Computed values

r2SCAN run on PtAu (P-6m2, hexagonal), +2.25% biaxial strain in the (0001) plane, other dimensions held finished: Fermi-surface average of vF = 7.382 10⁵ m/s, strain energy per atom = 23.10 meV/atom, average of the two in-plane principal stresses (tension taken as positive) = 9.429 GPa
GW (G0W0@PBEsol) run on trigonal Te (P3121) finished: calculated energy band gap = 0.44 eV; vs expt.: band gap 0.33 eV (hexagonal)